Simulation summary

When the (101) Mg4 Sr1 surface (space group No. 87) (12.8 Å film) is calculated with HISS, the calculated energy gap is 0.0 eV. We ran BEEF-vdW on the (11-20) In2 Ir1 Zn1 surface (space group No. 194) (11.1 Å film) and found that its work function is 4.6 eV. When the (11-20) Li1 Lu1 Te2 surface (space group No. 166) (18.9 Å film) is calculated with r²SCAN, the calculated E_g^dir is 1.485 eV. We ran GGA-PBEsol on Cl6 Mn1 Na1 Tl2 (space group No. 87) and found that its largest single-site spin moment (m_max) is 3.518 μ_B.